crystal  system  functional  remark  result
N on O's site in amorphous Ga-Zn oxide (Ga:Zn = 1:2)  at an O site originally bonded to Ga at 1.89 Å, Ga at 1.95 Å, Zn at 2.09 Å, Zn at 2.15 Å  HSE  a learned potential made the glass; not checked against measurements, and a related check on crystals missed; a single hole may be bound too weakly; one site in one model; may include the glass's own relaxation  (+/0) donor level below the conduction band 0.61 eV; (0/−) acceptor level below the conduction band 1.20 eV; (+/0) donor level above the valence band 2.18 eV; (0/−) acceptor level above the valence band 1.59 eV
O interstitial in amorphous In-Ga-Zn-O (In:Ga:Zn = 1:1:2)  at a site where it rests at charge 0 as a peroxide ion, with O bonded to Zn at 1.97 Å, In at 2.17 Å, and O bonded to Zn at 2.06 Å, Zn at 2.06 Å, Zn at 2.41 Å  DD-PBE0  a learned potential made the glass; not checked against measurements, and a related check on crystals missed; one site in one model  (0/2−) transition level below the conduction band 1.24 eV; (0/2−) transition level above the valence band 2.31 eV